| Compound | System | Theory | Remark | ¹⁷O quadrupolar coupling constant C_Q [MHz] | Quadrupolar asymmetry parameter η_Q |
|---|---|---|---|---|---|
| a-In-Ga-O (cation ratio In:Ga = 2:1) | O atom (neighbours Ga at 1.85 Å (which has 4 O), In at 2.24 Å (5 O), In at 2.34 Å (5 O), In at 2.54 Å (6 O); 2.3 Å from the defect) at an O vacancy holding one H (charge +1; as H on metal; the missing O was bonded to 2 In and 2 Ga; nearest metals Ga at 1.8 Å, In at 2.2 Å, Ga at 2.3 Å, In at 2.4 Å and Ga at 3.4 Å) | LAK on r2SCAN geometries | such values missed their lab check; a learned potential made the glass; the structure isn't a minimum in HSE06 | -3.09 | 0.74 |